Calculated properties

Calculations on orthorhombic MgMnB4 (#55) with r2SCAN meta-GGA yield a volume of 9 Å³ per atom.

With r2SCAN meta-GGA, we obtain for hexagonal Ti4SnC2As (#187) a volume of 14 Å³ per atom.

With r2SCAN+rVV10, we obtain for trigonal Cs3RbMg2Cl8 (#164) a volume of 35 Å³ per atom.

Calculations on YPd4Au7 (P-1) with r2SCAN meta-GGA yield a volume of 17 Å³ per atom.